DFT results

When a neutral Fe vacancy in Fe3Pt (Pm-3n) (32-atom cell, Fe-rich) is calculated with r2SCAN+rVV10, the formation enthalpy is 1.83 eV. When Cd on the Tl site (Cd_Tl) (next to 2 At and 4 Br) in Tl4Br3At (Cmmm) (site fraction 1/16) is calculated with DFT (r2SCAN), the net spin magnetic moment per cell is 1 Bohr magnetons and the maximum local spin moment is 0.440 Bohr magnetons. When ScTi3As2 (I4mm) is calculated with DFT (PBEsol), the electronic density of states near the Fermi level (within about 0.4 eV) is 0.793 states/eV per atom. When NiIn3AuAg (I4/mmm) is calculated with DFT (r2SCAN), the calculated energy band gap is 0.00 eV.